Calculated properties

compound  symmetry  case  method  remark  result
clean (0001) surface of ruthenium in comparison with amorphous SiO₂ bearing 4.1 OH per square nanometer  -  initial uptake of tricarbonyl(2,3-dimethylbutadiene)ruthenium after the inhibitor butylphosphonic acid (100 Pa; a layer with a one-molecule gap in each cell wherever it stays), precursor partial pressure 10 Pa  transition-state theory on rev-vdW-DF2//r²SCAN+rVV10 (no better than guessing on published processes)  this method missed its lab check on sticking probabilities; first steps on ideal surfaces, not a film's selectivity; one patch of a glass that a learned potential made; the slab has a lower form; this approach missed its lab check on selectivity; uptake on Ru(0001) is rough; uptake on SiO2 may be too high  log10 of the uptake rate ratio of Ru(0001) to SiO₂ at 150 °C -22.1; log10 of the uptake rate ratio of Ru(0001) to SiO₂ at 250 °C -18.2
tantalum mononitride  P6̄m2, No. 187  structure type WC, shear plane (101̄0), shear direction [1̄21̄0], other σij = 0  r²SCAN  -  strain energy at 21% shear strain 330.3 meV atom⁻¹; strain energy at 24.5% shear strain 432.2 meV atom⁻¹; strain energy at 28% shear strain 538.6 meV atom⁻¹; strain energy at 31.5% shear strain 644.6 meV atom⁻¹
HfCl4  P2/c  -  optB88-vdW//rev-vdW-DF2  not checked against measurements; has imaginary modes  formation free energy at 200 °C including harmonic vibrational contributions, with solid Hf and Cl₂ gas at 1 bar as reference states -1.766 eV per atom; formation free energy at 300 °C including harmonic vibrational contributions, with solid Hf and Cl₂ gas at 1 bar as reference states -1.706 eV per atom; formation free energy at 400 °C including harmonic vibrational contributions, with solid Hf and Cl₂ gas at 1 bar as reference states -1.647 eV per atom
gas-phase electron-impact dissociative ionization AuH + e⁻ → H⁺ + Au + 2e⁻  -  -  PBE0-D3(BJ)//ωB97X-D3(BJ)  not checked against measurements  thermodynamic threshold energy at 0 K 16.58 eV
amorphous-phase Ga₂O₃  -  Ga atom (bonded to 4 O; 2.95 Å from the defect) at interstitial H (charge -1; as a hydroxyl; nearest metals Ga at 2.6 Å, Ga at 2.6 Å, Ga at 2.8 Å, Ga at 2.9 Å and Ga at 3.1 Å)  r²SCAN  not checked against measurements; a learned potential made the glass; metals trap two of the electrons, and in HSE06 such forms are almost never as stable as charge +1; includes a lasting rearrangement of the glass; without the cell's charged background, about 0.2 eV higher per unit of positive charge; with the core hole its sign may differ  initial-state Ga 1s binding energy relative to the average for gallium in the defect-free film 0.37 eV; initial-state Ga 1s core-level shift (CLS) from the same atom's binding energy in the pristine structure 0.26 eV
bare Cu(100) substrate  -  ordered monolayer of the thiol C12H23F3S (R-SH → RS* + ½ H2, R = 12,12,12-trifluorododecyl), coverage 3.16 molecules nm⁻², 1 per surface cell  BEEF-vdW on rev-vdW-DF2 geometries  not checked against measurements  Φ_bare 4.73 eV
4H-elemental silver  -  r2SCAN-optimized geometry  GGA-PBEsol  -  ρ₀λ product along a (constant mean free path approximation) 8.55 ×10⁻¹⁶ Ω m²; (ρ₀λ)_c, constant mean free path 8.90 ×10⁻¹⁶ Ω m²; product of bulk resistivity and electron mean free path ρ0λ (constant λ, conductivity averaged over directions) 8.67 ×10⁻¹⁶ Ω m²
WO₃(ads) → WO₂(ads) + O(ads) on the W(110) surface  -  -  r²SCAN+rVV10//rev-vdW-DF2  the same calculation in rev-vdW-DF2 missed its lab check  intrinsic activation energy of the surface step, from the adsorbed reactant 0.40 eV; transition-state energy referenced to the vapor-phase reactant -6.27 eV
gaseous Rh(NMe2)  -  name: (dimethylamido)rhodium  B2GP-PLYP-D3(BJ)//ωB97X-D3(BJ)  not checked against measurements; a ground state's spin is unsure  adiabatic ionization energy 6.77 eV
wz-AlN:Li,Hf with 2.08% Li and 4.17% Hf as percentages of all cation sites  -  single-domain, fully relaxed Al₄₅Hf₂LiN₄₈ supercell, one special quasi-random structure  GGA-PBEsol  the same calculation in r2SCAN+rVV10 missed its lab check  piezoelectric strain constant d33 8.1 pm/V; piezoelectric strain constant d31 -3.2 pm/V; piezoelectric strain constant d15 -3.2 pm/V; clamped-film piezoelectric coefficient d33,f along c 5.79 pm/V
an intermediate of the gas-phase oxidative addition Rh(MeCp) + Si2H6 → Rh(MeCp)(SiH3)2  -  triplet, with both the old and the new bonds  ωB97X-D3(BJ)  -  interatomic distance for the Si–Si bond that undergoes cleavage 2.30 angstrom; bond order (Mayer) of the cleaving Si–Si bond 0.92; Rh–Si bond length (shorter bond formed by the reaction) 2.49 angstrom; MBO of the shorter Rh–Si bond formed by the reaction 0.48; Rh···Si separation for the longer bond made in the reaction 2.50 angstrom; MBO of the longer Rh–Si bond formed by the reaction 0.46
aqueous half-reaction [MoOF5]²⁻ + H⁺ + e⁻ ⇌ [MoF5(OH)]²⁻  -  -  r²SCAN-D4/SMD//B3LYP-D4 with 12 explicit outer waters  the method's mean absolute error on like measurements is 0.30 V  standard half-cell reduction potential versus SHE -0.52 V
SiFI₃ adsorbed on the Si-terminated (101̄1) surface of hexagonal MoSi₂  -  -  detailed balance with unit sticking on rev-vdW-DF2  this method missed its lab check on binding energies  log10 k_des (s⁻¹) at 200 °C 10.7; log10 k_des (s⁻¹) at 300 °C 11.7; log10 k_des (s⁻¹) at 400 °C 12.5
Nb(110) with 3.3 Br per nm² on its terrace  -  etch step *NbBr2 + *Br → NbBr3(g) (the Nb is an adatom, and takes Br from the terrace), 1.23 nm² cell  RPBE//r²SCAN+rVV10  not checked against measurements; the open-shell product is less sure  energy of reaction with the products at infinite separation 3.56 eV; energy of the desorbed gaseous product relative to its adsorbed state 3.35 eV
wz-AlN:Mg,Ta with 16.7% Mg and 8.33% Ta as percentages of all cation sites  -  stress-free, Al₃₆Mg₈Ta₄N₄₈ SQS supercell, one configuration  r²SCAN+rVV10  -  average Bader charge of Al 2.50 e; average Bader charge of Mg 1.70 e; average Bader charge of Ta 2.50 e; average Bader charge of N -2.36 e
amorphous In2O3  -  O atom (bonded to 4 In; 2.91 Å from the defect) at an O vacancy (charge +2; the missing O was bonded to 4 In; nearest metals In at 1.9 Å, In at 2.3 Å, In at 2.6 Å, In at 2.8 Å and In at 3.0 Å)  r²SCAN  not checked against measurements; a learned potential made the glass; without the cell's charged background, about 0.2 eV higher per unit of positive charge; with the core hole its sign may differ  initial-state O 1s binding energy relative to the average for oxygen in the defect-free film 0.48 eV; initial-state O 1s core-level shift (CLS) from the same atom's binding energy in the pristine structure 0.18 eV
diamond cubic Si  Fd-3m  H on Si's site  r²SCAN  -  number of unpaired electrons (q = +1) 0.0; number of unpaired electrons (q = 0) 1; number of unpaired electrons (q = -1) 0.0; local magnetic moment on the H atom in charge state 0, within its PAW sphere 0.00 Bohr magnetons
AlN(0001) with 3/4 ML NH₂ and 1/4 ML NH₃ on the top-layer Al atoms  -  reaction NH2* + aniline → NHPh* + NH3, surface cell area 1.00 nm²  ωB97M-V//r²SCAN+rVV10  r2SCAN+rVV10 missed its lab check on barriers; a higher saddle may lie on the way; the polar slab has an unscreened field; the saddle may be that of another motion  activation energy from the adsorbed state 1.87 eV; TS energy relative to separated reactants 1.14 eV
interstitial O in amorphous In-Ga-Zn oxide (In:Ga:Zn = 1:3:6)  -  at a site where it rests at charge 0 as a peroxide ion, with O bonded to Ga at 1.92 Å, Zn at 2.13 Å, Zn at 2.19 Å, and O bonded to Zn at 2.08 Å, Ga at 2.08 Å, Fermi level at the conduction band minimum, against ½O2  HSE  a learned potential made the glass; not checked against measurements, and a related check on crystals missed; one site in one model; includes a lasting rearrangement of the glass  E_f (q = -2) -1.61 eV
reaction Ru(Me-amd)2(CO)2* → Ru(Me-amd)2(CO)* + CO* on Ru(0001)  -  Me-amd: N,N'-dimethylacetamidinate  harmonic transition-state theory on RPBE//rev-vdW-DF2  -  log10 kf(200 °C) in s⁻¹ 7.7; log10 kf(300 °C) in s⁻¹ 8.5; log10 kf(400 °C) in s⁻¹ 9.1; log10 of the reverse rate coefficient in s⁻¹ per surface site at 300 °C, for unit coverages of the reacting species 1.8; log10 of the reaction probability per gas-surface collision at 300 °C -13.8
amorphous TiO2 with 4.1 OH per nm²  -  reaction [C5H7O2]* + Ru(tmm)(CO)3 → [C5H7O2]Ru(tmm)(CO)2* + CO (Ru(tmm)(CO)3 = tricarbonyl(trimethylenemethane)ruthenium) at a full inhibitor layer of acetylacetone (enol) (bound by Hacac + OH* → C5H7O2* + H2O; 2.0 per nm²), less one molecule per cell,, 1.46 nm² cell  ωB97M-V//r²SCAN+rVV10  not checked against measurements; one patch of a glass that a learned potential made  reaction energy with the products still adsorbed, referenced to the separated reactants 0.72 eV; net reaction energy with reactants and products at infinite separation 0.93 eV
Ge-doped ZnO (P63mc, 2.78% of Zn sites substituted, 1.2×10²¹ cm⁻³)  -  periodic dopants in the neutral charge state, lattice vectors of the r2SCAN-relaxed undoped host, spin-orbit effects omitted  TASK on r²SCAN geometries  not checked against measurements  cell volume times rms matrix element of the dopant potential between conduction states separated by 0.60 Å⁻¹ and lying 1.05 eV from the band edge 130 eV Å³
low-density amorphous InGaZnO₄ (5.53 g/cm³)  -  In atom (bonded to 5 O; to 6 O without the defect; 2.38 Å from the defect) at an O vacancy (charge 0; the missing O was bonded to 3 In and 1 Ga; nearest metals In at 2.2 Å, Ga at 2.2 Å, In at 2.4 Å, In at 2.8 Å and In at 3.0 Å)  HSE06 on r²SCAN geometries  such values missed their lab check, which had only other elements; a learned potential made the glass  C_Q (e²qQ/h) of ¹¹⁵In 147 MHz
a shorted capacitor of polar (Pca21) Hf0.5Zr0.5O2 (001) between Ti-ended TiN(111) electrodes  -  8 cation planes thick, ordered alloy, rock-salt TiN strained to fit the film, abrupt single-domain model, polarization counted from cubic fluorite, with 1 O removed for each outermost cation at its top interface  r²SCAN+rVV10  not checked against measurements; a band edge is near the Fermi level in r2SCAN+rVV10, so carriers may spill into the film; such voltages were far off in lab checks, mostly with the wrong sign  built-in voltage Vbi (top minus bottom electron barrier, D = 0) -0.05 V
gaseous GeH(NH2)3  -  name: triaminogermane  ωB97M-V without VV10//ωB97X-D3(BJ)  not checked against measurements  mean static electronic polarizability volume α′ 8.79 Å3
α-cristobalite SiO₂(101) with 4.9 × 10¹⁴ NH₂ groups per cm²  -  reaction N-H* + Zr(NMe2)4 → N-Zr(NMe2)3* + HNMe2 (first ligand exchange), 1.63 nm² supercell  ωB97M-V//r²SCAN+rVV10  r2SCAN+rVV10 missed its lab check on barriers; the surface is metastable, as it has a lower form  activation barrier relative to the adsorbed state 0.57 eV; transition state energy with respect to the isolated reactants -0.44 eV; activation energy of the reverse reaction starting from the adsorbed products 1.10 eV; max(Ej − Ei) over all states i and later states j of the reaction path, including the desorbed state 1.10 eV
the gas-phase dissociative electron attachment e⁻ + TaMe2 → TaMe⁻ + CH3  -  -  r²SCAN-D4//ωB97X-D3(BJ)  not checked against measurements  thermodynamic threshold energy at 0 K 2.48 eV
Si–H bond scission by HF(aq) in the Si(GeH₃)(SiH₃)₂–H cluster model of SiGe  -  plus 3 explicit H2O, etchant conc. 1 M, proceeding associatively  LC-ωPBE-D3(BJ)/SMD//B3LYP-D4  this method missed its lab check  maximum Gibbs energy rise from the reactants or any minimum to a later transition state at 25 °C 92.4 kJ mol⁻¹; log10 of the per-bond transition state theory rate in s⁻¹ at 25 °C in 1 M etchant -3.4
PH₃/PtSi(011), Si-terminated, axes b < a < c  -  -  optB88-vdW//rev-vdW-DF2  the same calculation in rev-vdW-DF2 missed its lab check on binding energies  ΔG_ads (harmonic approximation, 200 °C, 10 Pa) 0.41 eV; ΔG_ads (harmonic approximation, 300 °C, 10 Pa) 0.63 eV; ΔG_ads (harmonic approximation, 400 °C, 10 Pa) 0.85 eV
one Co atom on a free-standing trigonal-prismatic (1H) WS₂ monolayer with two adjacent S top-bottom pairs missing  -  at its adsorption site  r²SCAN+rVV10  this method missed its lab check  normal distance to the central plane of the 2D layer 1.81 angstrom
La-doped wurtzite Ga₀.₇₅Sc₀.₂₅N with La on 4.17% of cation sites  -  stress-free, one Ga₃₄Sc₁₂La₂N₄₈ SQS, most favourable unconstrained ferroelectric reversal path identified in a cell of 48 f.u.  HSE06 on r²SCAN+rVV10 geometries  -  calculated electronic band gap (at the transition state) 3.2 eV
AlN (wurtzite), Si content 18.8% of cation sites, compensating cation vacancies 6.25% of cation sites  -  single-domain, fully relaxed Al₃₆Si₉N₄₈ supercell, one special quasi-random structure  r²SCAN+rVV10  -  clamped-ion term e33^(0) -0.43 C m⁻²; e33 (internal-strain contribution) 1.94 C m⁻²; C33 (clamped-ion) 495 GPa